Formula; Space group; System; Functional; Result; experiment
B2 CoAl; Pm-3m; double counting: fixed, kelvin: 600, wavelength: 633; r2SCAN+DMFT at 600 K with a fixed double counting; "paramagnetic gap from the DMFT optics calculation 0.0 eV; DMFT reflectance at 633 nm 54 %; DMFT optical conductivity integrated up to 0.5 eV, normalized to the band-structure value 88 %"; CoAl (Pm-3m): band gap 0 eV (metallic, no gap)
trigonal TaFeIr₂Al₂; P3̄m1, #164; double counting: fixed, kelvin: 600, wavelength: 633; r2SCAN+DMFT at 600 K with a fixed double counting; "paramagnetic gap from the DMFT optics calculation 0.0 eV; DMFT reflectance at 633 nm 49 %; DMFT-calculated linear absorption coefficient for 633 nm light 45.0 per μm; DMFT optical conductivity integrated up to 0.5 eV, normalized to the band-structure value 82 %; solar absorptance αs of the smooth metallic surface (DMFT) 51 %; visible light transmittance of a 10 nm metal film (DMFT) 21 %"; -
rhombohedral AlVO₃; R3̄, #148; double counting: following, kelvin: 1000, wavelength: 633; r2SCAN+DMFT at 1000 K with no U on the anions; "paramagnetic gap from the DMFT optics calculation 0.0 eV; DMFT reflectance at 633 nm 9 %; DMFT-calculated linear absorption coefficient for 633 nm light 5.1 per μm; DMFT optical conductivity integrated up to 0.5 eV, normalized to the band-structure value 32 %; solar absorptance αs of the smooth metallic surface (DMFT) 86 %; visible light transmittance of a 10 nm metal film (DMFT) 91 %"; -